Simulation summary

[SCAN] WTiO4 [Pmmm, no. 47] (remark: doubtful: it includes the strain energy of another functional's geometry): formation energy = -2.6 eV per atom
[SCAN] Sc5N4P [C2/m, no. 12] (remark: doubtful: it includes the strain energy of another functional's geometry): formation energy = -2.0 eV per atom